DFT results

| Formula | Case | Theory | Remark | Free-surface segregation energy from a substitutional site in bulk Al (negative if bound) (solute at its most stable site on either fracture surface) [eV] |
|---|---|---|---|---|
| Ga solute at the Σ7(321)[$\bar{1}$11] STGB of fcc Al | one segregated atom for every 1.19 nm² of boundary | r2SCAN | not checked against measurements | -0.55 |